Computed values

B2GP-PLYP-D3(BJ)//ωB97X-D3(BJ) gives the gas-phase dissociative electron attachment e⁻ + InCl3(NMe3) → InCl2(NMe3) + Cl⁻ (remark: not checked against measurements) a thermodynamic threshold (T = 0 K) of 0.55 eV. B2GP-PLYP-D3(BJ)//ωB97X-D3(BJ) predicts that the gas-phase dissociative electron attachment e⁻ + Me-amd → CH3NC(CH3)N⁻ + CH3 (parent molecule: the neutral radical of the N,N'-dimethylacetamidinato ligand) (remark: not checked against measurements) has a thermodynamic threshold (T = 0 K) of 1.22 eV.